Computed values

Q: What does HSE06 ΔSCF on r²SCAN+rVV10 geometries give for a surface O atom (bonded to In, and to W of the adsorbate; 0.6 Å above the adsorbate-free surface's top heavy atom) beside the adsorbed product of the step O-H* + WF6 → O-WF5* + HF on bixbyite (Ia-3) In₂O₃ with a hydroxylated (111) face carrying bridging OH at an areal density of 3.4 nm⁻² (surface concentration Γ = 0.56 nm⁻²) (remark: its lab check passed, but had no case like this; the product may have lower forms; less sure, as electrons probably drifted into a level that the hole pulls down)?
A: The O 1s core-level binding energy (CLBE, from the surface's pre-adsorption vacuum level, aligned to one measured peak) is 536.44 eV and the O 1s BE shift from the substrate signal is 2.62 eV.

Task: estimate the r²SCAN result for a defect pair of La substituting for Al and an O vacancy defect in α-aluminum(III) oxide (N↑ − N↓ equivalent to 0 μB at q = 0 and 1 μB at q = -1) (remark: such values missed their lab check).
Answer: E_rel (q = 0, from the q = -1 geometry) 1.23 eV, Huang–Rhys factor for lattice relaxation after the charge-state change -1 → 0, evaluated in charge state 0 25, ħω_eff, charge state q = 0, along the 0/-1 configuration coordinate 39 meV, E_rel (q = -1, from the q = 0 geometry) 1.24 eV, Huang–Rhys factor for lattice relaxation after the charge-state change 0 → -1, evaluated in charge state -1 25 and ħω_eff, charge state q = -1, along the 0/-1 configuration coordinate 40 meV

Task: estimate the r²SCAN+rVV10 result for the short-circuited Mo(110)/Pca2_1-ZrO₂(001)/Mo(110) heterostructure (8 cation planes thick, bcc Mo strained to fit the film, abrupt single-domain model, polarization counted from cubic fluorite, with 1/2 O removed for each outermost cation at its top interface, polarized toward the top interface) (remark: not checked against measurements).
Answer: normal component of the electric field within the film (negative if directed against the polarisation) -2.0 MV/cm

Q: What does HSE06 give for interstitial C near the interface of Al2O3 on 4H-SiC(0001) (0.5 Å into the amorphous Al2O3 from interface 2, the C face, (000-1), of 4H-SiC against Al2O3, bonded to 1 C + 3 Si at charge +2, bonded to 2 Al + 1 C + 1 Si at charge -4) (remark: one site in one model; includes a wider rearrangement of the stack; its depth differs with its charge; this method missed its lab check)?
A: The effective correlation energy U for defect charge q = +1 is -0.48 eV.